With DFT-LDA, we obtain for monoclinic K3Na3O2S [Cm] a mixing energy relative to K6O2S and Na6O2S in the P-31m structure of -11.94 meV/atom.